First-principles data

Q: What does MACE-MPA-0 (machine-learned potential) give for ordered In0.5GaAl0.5NP (space group P1, triclinic)?
A: The E_form is -0.29 eV atom⁻¹.

Q: What does WC give for LaPd2Ga2(100) (space group P4/nmm, tetragonal) (t_film = 8.8 Å)?
A: The electronic density of states near the Fermi level (within about 0.2 eV) is 0.713 states/eV per atom.

Q: What does SevenNet-0+D3(BJ) (machine-learned potential) give for SiBiTe3 (space group P-31m, trigonal)?
A: The volume per atom is 31.5 Å3/atom.

Task: estimate the DFT (r2SCAN) result for ordered Ta1.5Nb0.5Mn(110) (space group P4/mmm, tetragonal) (t_film = 8.7 Å).
Answer: electronic density of states near the Fermi level (within about 0.2 eV) 0.977 states/eV per atom